{"formula": "Mg3S3SeZn", "sg": "R3m", "xc": "sX-LDA", "calculated band gap [eV]": 2.86}